{"formula": "MgTi2O4 spinel", "sg": "No. 227", "case": "-0.8% biaxial strain in the (001) plane", "xc": "r2SCAN", "volume [Å³/atom]": 11}